Computed values

compound  space group  system  functional  remark  electron effective mass [m_e]
Sr4PSbICl  P-1  P-1 order  SG4  -  0.40
oxammite (C₂H₁₀N₂O₅)  -  pressurized to 8 GPa  LDA  -  1.46
HfZrSnS₆  R3̄, rhombohedral  -  rev-vdW-DF2  -  0.53
C₈H₁₀N₁₄O₄  P1̄, triclinic  +2% biaxial (001) strain at constant perpendicular cell length  rVV10  doubtful  4.98
Na₆AsPS₈  Pm, monoclinic  +2% uniaxial deformation along [001]  SG4  doubtful  1.84
SrGaF₅  Immm, orthorhombic  -  r²SCAN  -  0.57
C2H12F6N2Si  C2/c  -  HSE06+D3(BJ)  -  1.01
Lu₆WO₁₂  R3̄, rhombohedral  -  PBEsol  doubtful  4.13